Calculated properties

At the rev-vdW-DF2 level, the band of the O-H stretch of hydrogen-bonded OH bonded to Si (the lower in wavenumber of 2 such; one mode per cell) at the reacting site before the step O-H* + SiMe3(OMe) → O-SiMe2(OMe)* + CH4 on amorphous SiO2 slab bearing 4.1 OH per square nanometer of surface (cell area 1.5 nm²) (remark: not checked against measurements; one small patch, and a learned potential made the glass) shows an I_IR per cell (E ⊥ surface) of 30 km/mol.